Ni2HfGa [Fm-3m], r2SCAN structure
functional: r²SCAN + Boltzmann transport with a constant mean free path
remark: this method missed its lab check; the mean Hall coefficient's sign depends on the scattering that is assumed; the bands' parts of the mean Hall coefficient nearly cancel, so unequal scattering could change even its sign
ordinary weak-field Hall coefficient at 295 K (negative if electron-like): -0.027 ×10⁻¹⁰ m³/C

Ag$_3$Pt [Pm$\bar{3}$m, No. 221], r2SCAN structure
functional: HSE06 + Boltzmann transport with a constant mean free path
remark: the same calculation in r2SCAN missed its lab check
ordinary weak-field Hall coefficient at 295 K (negative if electron-like): -0.470 ×10⁻¹⁰ m³/C

ZrCu [P21/m], r2SCAN structure, axes a < b < c
functional: r²SCAN + Boltzmann transport with a constant relaxation time
remark: this method missed its lab check on Hall coefficients for a constant mean free path; the lattice has imaginary phonons at 295 K in one or more functionals; the mean Hall coefficient's sign depends on the scattering that is assumed
ordinary weak-field Hall coefficient at 295 K (negative if electron-like) (averaged over directions): -0.584 ×10⁻¹⁰ m³/C

As$_2$CaPd$_2$ [I4/mmm, No. 139], r2SCAN structure
functional: PBEsol + Boltzmann transport with a constant relaxation time
remark: the same calculation in r2SCAN missed its lab check on Hall coefficients for a constant mean free path
ordinary weak-field Hall coefficient at 295 K (negative if electron-like) (field along a): -0.122 ×10⁻¹⁰ m³/C
ordinary weak-field Hall coefficient at 295 K (negative if electron-like) (field along c): -0.404 ×10⁻¹⁰ m³/C
ordinary weak-field Hall coefficient at 295 K (negative if electron-like) (averaged over directions): -0.216 ×10⁻¹⁰ m³/C